DFT results

Q: What does r²SCAN give for La replacing Ti (LaTi) in TiB2 (P6/mmm, no. 191)?
A: The Bader charge of La is 1.13 e, the magnetic moment of La is 0 μB, the relaxation volume is 18.2 Å³, the shortest La-B distance is 2.51 Å and the shortest La-Ti distance is 3.05 Å.

Task: estimate the r²SCAN result for an extra La atom in amorphous Ru72B28 (relaxed from the largest voids, mean over sites) (remark: a learned potential made the glass).
Answer: Bader charge of La (at the easiest hop's saddle) 1.35 e, Bader volume of La (at the easiest hop's saddle) 17.9 Å³, magnetic moment of La (at the easiest hop's saddle) 0 μB and distance from La to its nearest atom (at the easiest hop's saddle) 2.68 Å

Task: estimate the r²SCAN result for La migration by the vacancy mechanism in TaB2 (P6/mmm) (on Ta's site, paired with a vacancy of Ta).
Answer: Bader charge of La (in the lowest state) 1.13 e, magnetic moment of La (in the lowest state) 0 μB, relaxation volume (in the lowest state) 8.9 Å³, shortest La-B distance (in the lowest state) 2.53 Å and shortest La-Ta distance (in the lowest state) 3.13 Å

Q: What does r²SCAN give for an interstitial La atom in normal-density a-SiO2 generated by bond switching (q = +2, ensemble mean over amorphous models, lowest-energy site in each) (remark: the glass is a bond-switching model)?
A: The Bader charge of La is 2.02 e and the net spin moment is 1 μB.